Simulation summary

Within HSEsol, TiOCl (Pmmn) is found to have an isotropic modulus of rigidity of 16.5 GPa, an isotropic Young's modulus of 39.5 GPa, an orientation-averaged Poisson's ratio of 0.200, an elastic stiffness constant C11 of 89.7 GPa, an elastic stiffness constant C12 of 24.5 GPa and an elastic stiffness constant C13 of 2.3 GPa.

ReO3-type ScF3 was studied in RPBE, where its isotropic modulus of rigidity equals 39.1 GPa, its isotropic Young's modulus equals 101 GPa, its orientation-averaged Poisson's ratio equals 0.294, its elastic stiffness constant C11 equals 211 GPa, its elastic stiffness constant C12 equals 17.6 GPa and its elastic stiffness constant C13 equals 17.6 GPa.